DFT results

We ran r2SCAN on triclinic HfO₁₂Pb₂Sc₄ (P1, No. 1) and found that its energy of formation is -2.9 eV per atom. We ran r2SCAN on cubic Li₂₇O₁₃ (Fm-3m, No. 225) (non-spin-polarized) and found that its energy of formation is -1.9 eV per atom.